| crystal | symmetry | system | functional | result |
|---|---|---|---|---|
| GaAl3N2P2 | P3m1 | +0.75% biaxial strain in the (11-20) plane | WC | calculated band gap E_g 0.00 eV |
| PtZrVTe6 | Cm | - | r2SCAN+rVV10 | maximum site-projected spin moment 1.923 μ_B |